At the r2SCAN level, SrLiO2 (strontium lithium oxide) [P4/mmm, tetragonal] shows a formation enthalpy of -2.02 eV per atom.
According to PET-OMat-S+D3(BJ) (machine-learned potential), skippenite (Bi2Se2Te) [R-3m, rhombohedral] (+3.6% shear, axes [1-100] and [11-20]) has a lowest ω_opt(Γ) (< 0 if imaginary) of 40.09 cm⁻¹.
At the r2SCAN level, Mn2Sr2OTe2F2 [I4/mmm, tetragonal] (-1.5% axial strain along [110] at fixed cross-section) shows a lowest ω_opt(Γ) (< 0 if imaginary) of 71.53 cm⁻¹.
At the r2SCAN level, CdSr2AsSb [Cmc21, orthorhombic] ((010) in-plane biaxial strain of +1%) shows an E(ε) − E(0) of 1.591 meV atom⁻¹ and a mean in-plane stress (negative in compression) of 0.798 GPa.